Calculated properties

MoO2 on Si-precovered Mo(110) (16.9 Si/nm²), 1.12 nm² of surface per periodic cell / RPBE//rev-vdW-DF2 (remark: the same calculation in rev-vdW-DF2 missed its lab check on clean surfaces; an adsorbed state may be short-lived) / weakening of adsorption relative to the clean surface (positive if weaker): 0.96 eV
NH2 adsorbed on Ir(111) precovered with 1.2 (EtCp) per nm², 1.61 nm² cell / r2SCAN+rVV10//rev-vdW-DF2 (remark: the same calculation in rev-vdW-DF2 missed its lab check on clean surfaces; the clean surface's cell may differ in width) / weakening of adsorption relative to the clean surface (positive if weaker): 0.23 eV
N2H4 adsorbed on Ru(0001) precovered with 1.9 (EtCp) per nm², 1.59 nm² cell / optB88-vdW//rev-vdW-DF2 (remark: the same calculation in rev-vdW-DF2 missed its lab check on clean surfaces; the clean surface's cell may differ in width) / weakening of adsorption relative to the clean surface (positive if weaker): 0.60 eV